CCSD(T)//ωB97X-D3(BJ) predicts that the gas-phase dissociative ionization e⁻ + GeH2(OMe)2 → GeH(OMe)2⁺ + H + 2 e⁻ (remark: not checked against measurements) has a thermochemical threshold energy at 0 K of 10.55 eV. harmonic transition-state theory on rev-vdW-DF2 gives the bond-breaking step BH₃* → BH₂* + H* on bromine-precovered molybdenum (110), 6.2 Br nm⁻² (in-plane cell area 1.12 nm²) (remark: this method missed its lab check on clean surfaces' barriers) a log10 of the forward rate constant in s⁻¹ (200 °C) of 12.4, a log10 of the forward rate constant in s⁻¹ (300 °C) of 12.5, a log10 of the forward rate constant in s⁻¹ (400 °C) of 12.6 and a log10 of the backward rate constant in s⁻¹ (300 °C, per site at unit coverages) of 9.3. hybrid DFT (HSE06) predicts that Pt on W's site in 2H-WSe2 (P63/mmc) (remark: spin-orbit coupling matters here, and is left out; less sure for a partly filled d or f shell) has a transition level above valence band (0/-1) of 0.75 eV and a transition level below conduction band (0/-1) of 0.76 eV. PBEsol + Boltzmann transport with a constant mean free path predicts that BaAs₃ (C2/m, No. 12) (r2SCAN-relaxed structure, c < b < a) (remark: the same calculation in r2SCAN missed its lab check; without dispersion, so weakly bound layers or chains may lie too far apart; it has a gap, or nearly one, in some functional, so may be no metal; so anisotropic that a polycrystal's value can lie far from the mean) has an ordinary weak-field Hall coefficient at 295 K (negative if electron-like) (averaged over directions) of -35.2 ×10⁻¹⁰ m³/C. DFT (r2SCAN) predicts that a Zn atom (neighbours O at 1.92, 1.96 and 1.98 Å; H at 1.62 Å; nearest metal Zn at 2.74 Å; 1.62 Å from the defect) at interstitial H (charge -1; as H on metal; nearest metals Zn at 1.6 Å, Zn at 1.7 Å, Ga at 3.7 Å, In at 3.8 Å and Zn at 3.9 Å) in amorphous InGaZnO4 of low density (4.75 g/cm³) (remark: such values missed their lab check; a learned potential made the glass; usually not the lowest form at this charge; includes a lasting rearrangement of the glass) has a quadrupole coupling C_Q of ⁶⁷Zn of -13.6 MHz and a field-gradient asymmetry η of 0.54. r2SCAN with semicore states predicts that an O atom (bonded to 4 Zn at 1.94 to 2.22 Å) in amorphous InZnO_x (In/Zn = 1/3) (quenched sample no. 2, free of defects) (remark: such values missed their lab check; a learned potential made the glass) has a quadrupole coupling C_Q of ¹⁷O of 3.00 MHz. optB88-vdW//rev-vdW-DF2 predicts that NO adsorbed on Ru/Si-terminated CsCl-type RuSi(110) (remark: the same calculation in rev-vdW-DF2 missed its lab check on binding energies) has a harmonic free energy of adsorption at 10 Pa (200 °C) of -0.77 eV, a harmonic free energy of adsorption at 10 Pa (300 °C) of -0.53 eV and a harmonic free energy of adsorption at 10 Pa (400 °C) of -0.30 eV. r2SCAN-D4//PBE0-D3(BJ) predicts that the gas-phase reaction InH2(iBu) → InH + isobutane (remark: not checked against measurements) has an activation enthalpy at 298 K (one step) of 184.0 kJ/mol.